DFT results

Q: What does DFT (PBEsol) give for CsKLiTe₄V (I4̄) (remark: without LO-TO splitting)?
A: The highest optical phonon frequency at Γ is 320 1/cm.

Q: What does WC give for LaO₆RuSr₂ (P1̄) (remark: not the ground state; doubtful: it includes the strain energy of another functional's geometry)?
A: The formation enthalpy is -2.52 eV/atom.

Task: estimate the PET-OMAD-S (machine-learned potential) result for IrLaZn (P6̄m2).
Answer: formation enthalpy -0.50 eV/atom

Q: What does MS1 give for K₂Mg₂SnTe₄ (C2/m)?
A: The orientationally averaged effective hole mass (harmonic average) is 0.572 m0.